DFT results

Tl4V2O7 in P-3m1 was studied in r2SCAN, where its high-frequency dielectric constant ε_∞ (r2SCAN) equals 4.99. Within r2SCAN, TlSmS₂ in R3̄m, #166 is found to have a high-frequency dielectric constant ε_∞ (r2SCAN) of 6.69.